Computed values

With rev-vdW-DF2, we obtain for the band of the bend of SiH bonded to three Si (2 modes per cell) at the reacting site before the step Si-H* + BCl3 → Si-BCl2* + HCl on H-terminated Si(100)-(2×1) (one H per dimer atom) (1.2 nm² surface cell) an intensity-weighted average harmonic wavenumber of 592 cm⁻¹. Calculations on S(O)-O(i) in alpha-quartz SiO2 (P3221) (charge +1, C1 symmetry, local vibrational mode: the only one, mainly a stretch of S-O, in a phonon gap) with HSE06 at r2SCAN's lattice (remark: its lab check passed, but had no case like this) yield a ν_harm of 1030 cm⁻¹.